Simulation summary

1. monoclinic AlSr2GeAs [P2_1/m]: r2SCAN mean distance from As to its nearest neighbour 2.366 Å